gas-phase reaction ZnH(NEtMe) → ZnH + NEtMe / a collision-limit estimate on CCSD(T)//PBE0-D3(BJ) (remark: not checked against measurements) / log10 of an upper bound on the high-pressure rate constant in s⁻¹ (200 °C) -17.0 / log10 of an upper bound on the high-pressure rate constant in s⁻¹ (300 °C) -10.9 / log10 of an upper bound on the high-pressure rate constant in s⁻¹ (400 °C) -6.6